PBEsol on r2SCAN geometries predicts that Cd migration by the vacancy mechanism in RuAl in Pm-3m (on Al's site, paired with a vacancy of Al) (remark: not checked against measurements; a structure wasn't relaxed in its final electronic state; an upper bound; activation energies built on it missed their lab check) has a 3D migration barrier of 3.60 eV and a highest saddle-point energy for solute jumps, relative to the most stable solute–vacancy pair of 3.60 eV. rev-vdW-DF2//r2SCAN+rVV10 predicts that the reaction Ga* + Cl* + HI(g) → GaI* + HCl(g) at a top Ga atom (originally bonded to 3 N and 2 Cl) on GaN(0001) with three Cl for every four top Ga atoms (in-plane supercell area: 1.05 nm2) (remark: not checked against measurements; the polar slab has an unscreened field) has a reaction energy of ligand uptake of -0.21 eV. LAK predicts that substitutional La on the Hf site in the TiN(001)/m-HfO2(010)/TiN(001) MIM stack, O-rich by 3.7 per nm² (7-fold O-coordinated site in m-HfO2, 5.9 Å from the electrode's outermost plane at interface 1, 9.4×10¹³ cm⁻²) (remark: one site in one model) has a defect charge state in electronic equilibrium with the electrode of -1 e, a change in the electrode's Bader electron count caused by the defect of -0.43 and a lanthanum Bader charge of 2.15 e. rev-vdW-DF2 predicts that SiHI2 on the Si-terminated (112) surface of tetragonal MoSi2 bearing 4.0 N(CH3)2 species per nm² (periodic surface cell of 1.24 square nanometres) (remark: the surface itself rearranges) has a net Bader charge of the adsorbate of -0.27 e, a ΔWF on adsorption of 0.59 eV and a highest-frequency harmonic mode of the adsorbate of 2151 cm^-1. HISS predicts that substitutional Na on the Ca site in cubic calcium fluoride (μ_tot(q = +1) = 2 μB, μ_tot(q = 0) = 1 μB) (remark: such values missed their lab check) has an accepting-mode phonon energy ħΩ for charge state +1, along the +1/0 configuration coordinate of 45 meV, a Franck–Condon shift d_FC in charge state 0, from the geometry of charge state +1 of 3.54 eV, a Huang–Rhys factor S for relaxation in charge state 0 from the geometry of charge state +1 of 97 and an accepting-mode phonon energy ħΩ for charge state 0, along the +1/0 configuration coordinate of 34 meV. DFT-r2SCAN predicts that an O atom (bonded to 1 Ga and 3 Zn; 3.03 Å from the defect) at interstitial H (charge -1; as H on metal; nearest metals Zn at 1.6 Å, In at 2.2 Å, Zn at 2.6 Å, Ga at 2.7 Å and Ga at 3.1 Å) in non-crystalline In–Ga–Zn oxide with [In]:[Ga]:[Zn] = 1:3:6 (remark: not checked against measurements; a learned potential made the glass; usually not the lowest form at this charge; includes a lasting rearrangement of the glass; without the cell's charged background, about 0.2 eV higher per unit of positive charge; with the core hole its sign may differ) has an initial-state O 1s core-level binding energy shift relative to the O average in the defect-free film of -0.10 eV and a change in the atom's initial-state O 1s binding energy on introducing the defect of 0.01 eV. DFT-HSE06 gives As on Si's site near the interface of pseudomorphic Si0.75Ge0.25 on Si(001) (2.0 Å into the Si from interface 1, Si coordination 4) (remark: one site in one model) a net spin moment of the cell at charge +1 of 0.00 μB, a shortest bond length of the As atom, to Si, charge state +1 of 2.418 angstrom and an IAO charge of the As atom, charge state +1 of 0.02 e. LAK on r2SCAN geometries gives an In atom (bonded to 6 O; 3.99 Å from the defect) at an O vacancy (charge 0; the missing O was bonded to 1 In and 3 Zn; nearest metals In at 1.4 Å, Zn at 1.9 Å, Zn at 2.0 Å, Zn at 2.2 Å and Zn at 3.2 Å) in amorphous In-Ga-Zn oxide (In:Ga:Zn = 2:1:3) (remark: such values missed their lab check, which had only other elements; a learned potential made the glass) a ¹¹⁵In nuclear quadrupole coupling constant (C_Q) of 128 MHz. HSE06 ΔSCF on r2SCAN geometries predicts that a random atom in a-In-Zn-O (cation ratio In:Zn = 1:2) (pristine) (remark: not checked against measurements; a learned potential made the glass) has an O 1s BE shift vs. the defect-free film's O mean (average of 56 sites) of -0.01 eV, an O 1s core-level binding energy shift relative to the O average in the defect-free film (minimum over 56 sites) of -0.89 eV, an O 1s binding energy minus its mean over O atoms in the defect-free film, highest of 56 sites of 0.49 eV, a 1σ spread of the O 1s core-level binding-energy shift over 56 sites of 0.29 eV, an O 1s core-level binding energy shift relative to the O average in the defect-free film, averaged over the 4 sites bonded to 2 In and 1 Zn of -0.17 eV and an O 1s core-level binding energy shift relative to the O average in the defect-free film, averaged over the 17 sites bonded to 2 In and 2 Zn of -0.08 eV. DFT-r2SCAN gives the Ti-S complex formed by replacing two Ru atoms with one Ti and one S in Ru (ruthenium metal) in P63/mmc (supercell size: 96 sites) (remark: not checked against measurements; only an order of magnitude, with no vibrational entropy) a common logarithm of the equilibrium pair formation constant at 100 °C (pairs over the product of unbound solutes, each normalised per host atom, at infinite dilution) of 5.1 and a common logarithm of the equilibrium pair formation constant at 400 °C (pairs over the product of unbound solutes, each normalised per host atom, at infinite dilution) of 3.2. r2SCAN+rVV10 gives the band of the antisymmetric B-H stretch of BH2 bonded to B (one mode per cell) at the reacting site after the step Si-H* + B2H6 → Si-B2H5* + H2 on Si(100)-(2×1), with one H on each dimer atom (1.2 nm² cell) (remark: the product may have lower forms) an average length of the stretching bonds of 1.190 angstrom and a Cartesian force constant of the bonded pair projected onto the bond axis of 22.2 eV/Å². DFT-HSE06 gives La on Hf's site next to La on Hf's site in HfSiO4 in I41/amd (charge 0, spin 1, about C1 symmetry, nucleus: O with 1 Si at 1.61 Å and 2 La at 2.35 to 2.39 Å, 5.57 Å from the atom with the most spin) (remark: the defect's images may have set the spin's place) an isotropic hyperfine interaction with the oxygen-17 nucleus of -12.0 MHz, an anisotropic ¹⁷O hyperfine coupling constant b (A∥ = a + 2b) of -29.3 MHz, an eQV_zz/h at the ¹⁷O nucleus of -6.39 MHz, a quadrupolar asymmetry parameter η_Q of 0.70, a Voronoi spin population of the atom of 0.361 electrons and a s-projected spin magnetization within the atom's PAW sphere of 0.006 electrons. PBEsol on HSE06 geometries gives the Mo interstitial in alpha-aluminum oxide in R-3c (charge +1, spin 1/2, about Ci symmetry, nucleus: Mo with 6 O at 2.12 to 2.14 Å and 2 Al at 2.26 Å, part of the defect and with the most spin) a Voronoi spin population of the atom of 0.724 electrons. r2SCAN+rVV10 gives polar orthorhombic (space group No. 29) Hf0.5Zr0.5O2 co-substituted with Al (3.12% of cation sites) and Gd (3.12% of cation sites) plus compensating O-site vacancies (1.56% of O sites) (cell relaxed to zero stress, single Hf15Zr15AlGdO63 SQS, all units switched together via the tetragonal structure) (remark: this method missed its lab check; real films switch at far lower fields) an intrinsic coercive field for forward switching, from the steepest slope of the energy path of 9.5 MV/cm and an intrinsic coercive field for backward switching, from the steepest slope of the energy path of 8.6 MV/cm. optB86b-vdW gives monolayer ZrSe2 on a polar monolayer of CuBiP2Se6 (√3×√3 on 1×1 cells, rotated by 30°, the polar layer strained to fit, the polar layer's dipole away from ZrSe2, which lies on its side without the Cu) (remark: not checked against measurements) a calculated VBM–CBM gap of 0.4 eV. ωB97M-V//r2SCAN+rVV10 gives trisilylamine adsorbed on hydroxylated hexagonal La2O3(0001), with 10.0 OH per nm² (molecularly adsorbed at 0.83 per nm²) (remark: not checked against measurements; one of several forms of this termination; the surface is metastable, as it has a lower form; a bond of the surface opens) an adsorption energy, defined as E(adsorbate/surface) − E(surface) − E(free adsorbate) of -1.27 eV. ωB97M-V//r2SCAN+rVV10 predicts that the reaction O-H* + Ti(OiPr)4 → O-Ti(OiPr)3* + iPrOH (first ligand exchange) on hydroxylated wurtzite ZnO(0001), with 5.6 bridging OH per nm² (1.08 nm² cell) (remark: r2SCAN+rVV10 missed its lab check on barriers; crowded by its periodic images; the polar slab has an unscreened field) has an activation energy from the adsorbed state of 0.89 eV, a saddle-point energy relative to the separated reactants of -1.78 eV and an activation energy of the reverse reaction starting from the adsorbed products of 0.29 eV. RPBE//rev-vdW-DF2 predicts that the reaction Si3H8* + Cl* → SiH3SiH2SiH2* + HCl* on Ni-terminated δ-Ni2Si(100) (axes b < a < c) precovered with 5.7 Cl per nm² (periodic surface cell of 1.05 square nanometres) (remark: an adsorbed state may be short-lived; it may split as it lands; the barrier may be too high, as the path starts above the reactants' lowest state; the layer rearranges into a higher form than its reference, and a lower one may exist; close to its periodic image, so may depend on the cell's size) has an activation energy E_a (reference: reactants adsorbed separately) of 2.37 eV. PBEsol on HSE06 geometries predicts that substitutional Ge adjacent to a C self-interstitial in C (carbon) in Fd-3m (charge -1, spin 1/2, about Cs symmetry, nucleus: C with 3 C at 1.33 to 1.44 Å and 1 Ge at 2.08 Å, part of the defect, 1.33 Å from the atom with the most spin) has an A_iso(¹³C) of -19.5 MHz, a b(¹³C) (where A∥ = a + 2b) of -2.36 MHz and a Voronoi spin population of the atom of 0.008 electrons. binary-encounter-Bethe (BEB) theory on G0W0 levels//ωB97X-D3(BJ) predicts that gaseous AsO(OH) (name: hydroxooxoarsenic) (remark: not checked against measurements) has a ⟨σ_ion v⟩ for Maxwellian electrons at kT_e = 2 eV of 1e-16 m³/s, a ⟨σ_ion v⟩ for Maxwellian electrons at kT_e = 3 eV of 1e-15 m³/s, a ⟨σ_ion v⟩ for Maxwellian electrons at kT_e = 5 eV of 7.6e-15 m³/s and a ⟨σ_ion v⟩ for Maxwellian electrons at kT_e = 10 eV of 4.3e-14 m³/s. optB88-vdW//rev-vdW-DF2 gives the reaction N2O* → N2* + O* on Rh(111) precovered with 1.9 (Cp) per nm² (1.57 nm² cell) (remark: the same calculation in rev-vdW-DF2 missed its lab check on clean surfaces' barriers; the clean surface's cell may differ in width) a coverage-induced shift of the transition-state energy from its clean-surface value, both relative to the gas phase of -0.33 eV. DFT-r2SCAN predicts that an Mo atom dissolved interstitially in amorphous SrTiO3 (net charge +4, Fermi energy at midgap, cell average over ground-state sites) (remark: not checked against measurements; a learned potential made the glass) has a solution energy relative to bulk Mo of -0.91 eV and a solution energy referenced to the isolated Mo atom of -6.53 eV. ωB97M-V/SMD//B3LYP-D4 predicts that the first transition state in the aqueous oxidation of the Si-Si bond of Si(OH)F-Si on an edge of a ten-atom cage cut from silicon and capped with H, as on a (100) face (a cluster model of silicon) by H2O2 with NH3 (3 further explicit waters, etchant at 1 mol/L, its parts already together, multistep oxidation; at this point: Si-O forms and H transfer) has a WBI of the Si–Si bond to the leaving group of 0.92, a central Si atomic charge (IAO) of 1.14 e, an IAO atomic charge on the departing Si atom of -0.02 e and a WBI of the forming Si–O bond of 0.17. HSE06 (relaxed in HSE06) gives chlorine incorporated in place of oxygen in an amorphous oxide of In, Ga and Zn in the atomic ratio 3:2:1 (O site coordinated by one Ga (1.88 Å), one Zn (1.98 Å) and two In (2.36, 2.58 Å) in the pristine host) (remark: a learned potential made the glass; not checked against measurements; one site in one model) a Fermi level, counted upwards from the conduction band minimum, at which the ion takes two electrons and parts into a neutral O vacancy and a distant ion (charge +1) of 1.00 eV. HISS gives interstitial O near the interface of orthorhombic Hf0.5Zr0.5O2(100) on amorphous SiO2 (0.8 Å into the amorphous SiO2 from interface 2, bonded to 1 O + 1 Si at charge +2, bonded to 1 Hf + 2 Si at charge -2, Fermi level at the VBM of orthorhombic Hf0.5Zr0.5O2, against O2 molecules) (remark: one site in one model; not converged with the cell's size; not checked against measurements) a formation energy for a defect charge of -2 of 7.40 eV. LAK on r2SCAN geometries predicts that a Zn atom (bonded to 5 O; to 4 O without the defect; 3.02 Å from the defect) at an O vacancy (charge +2; the missing O was bonded to 2 In and 2 Zn; nearest metals In at 2.2 Å, Zn at 2.3 Å, Zn at 2.5 Å, In at 2.7 Å and Zn at 2.9 Å) in a-In-Zn-O (cation ratio In:Zn = 1:1) (remark: such values missed their lab check; a learned potential made the glass; includes a lasting rearrangement of the glass) has a C_Q(⁶⁷Zn) of -20.4 MHz. rev-vdW-DF2 predicts that subsurface boron occupying an interstitial position in Cu(100) (1.7 × 10¹⁴ B atoms/cm², most stable position down to a depth of 2.15 Å) (remark: this method missed its lab check on pure metals; a host atom moved far off its site; metastable, as a structure with a displaced host atom lies lower) has a boron absorption energy (gas reference: BH3 minus 3/2 H2, negative for exothermic uptake) of 0.26 eV and an energy relative to adsorbed B of 0.36 eV. RPBE//rev-vdW-DF2 gives the reaction Ir(C2H4)2(acac)* → Ir(CH3C(O)CC(CH3)O)(C2H4)2* + H* on Ir(211) precovered with 4.4 Al per nm² (1.82 nm² cell, acac: acetylacetonate) (remark: the barrier may be far too high, as the path may not begin at the reactant's lowest pose) an E_TS relative to the gas-phase reactant of -0.78 eV. r2SCAN+rVV10//rev-vdW-DF2 predicts that N2H4* dissociation to 2 NH2* on the Mo(110) surface covered with 1.1 C6H6 per nm² (periodic surface cell of 1.75 square nanometres) (remark: the same calculation in rev-vdW-DF2 missed its lab check on clean surfaces' barriers; any barrier to entering the layer is left out) has an E_TS relative to the gas-phase reactant of -1.10 eV. r2SCAN+rVV10 predicts that the etch step (*N)(*O)2SiF + HF(g) + HF(g) → (*N)(*O)SiF2 + *OH + HF(g) (HF breaking the Si-O back bond, with a second HF as the proton's relay) on amorphous Si2N2O surface with 1.7 NH2/nm², 3.4 OH/nm² and 3.4 NH/nm² (reacting Si with initial Si–F 1.59 Å, Si–O 1.62 and 1.62 Å and Si–N 1.70 Å, 1.62 Å bond cleaved, 1.18 nm² supercell) (remark: one patch of a glass that a learned potential made; one site of one small amorphous model; the surface is metastable, as it has a lower form; so low a frequency is only rough) has a lower limit of the transition-state imaginary vibrational frequency of 169 cm^-1. HSE06 (relaxed in HSE06) + transition-state theory with r2SCAN prefactors gives H interstitial in amorphous In-Ga-Zn-O (In:Ga:Zn = 1:1:4) (structure 6, 156 atoms per cell) (remark: a learned potential made the glass; the activation energy is too high, to judge by measurements) an Arrhenius pre-exponential of the diffusivity as log10(D_0 in cm²/s), q = +1, T = 100–400 °C of -0.9. RPBE//r2SCAN+rVV10 predicts that the etch step (*O)SiF3 + H2O(g) → *OH + SiF3(OH)(g) (H2O breaking the last Si-O back bond; once the site has reacted with 2 HF) on a-SiO2 with a free-OH surface coverage of 1.4 groups/nm² (scission of the 1.59 Å bond at the Si with starting bonds Si-F 1.56, 1.57, 1.58 Å and Si-O 1.59 Å, in-plane cell area 1.45 nm²) (remark: r2SCAN+rVV10 missed its lab check on barriers; a higher saddle may lie on the way; one patch of a glass that a learned potential made; one site of one small amorphous model; the surface is metastable, as it has a lower form) has an activation energy from the adsorbed state of 1.23 eV, a relative TS energy (separated reactants = 0) of 1.10 eV and a reverse barrier height measured from the adsorbed product state of 0.89 eV.